Calculated properties

compound; symmetry; case; theory; remark; result
BaMg2P2O8 (10-11) surface; P-3; 12.0 Å slab; PBEsol; -; surface energy 0.44 J/m²
Na2TlFeO4; P2/m; tin at the thallium position (Sn_Tl), site fraction 1/4; PBEsol; -; calculated gap between filled and empty levels 0.000 eV
4H-SiC; -; tin at the carbon position (Sn_C) (site 2 of 2), site fraction 1/36; MS1; doubtful: it includes the strain energy of another functional's geometry; substitution energy 8.38 eV
Cs3RbBa4As2Sb2; I4mm; -; r2SCAN; -; formation energy -0.95 eV per atom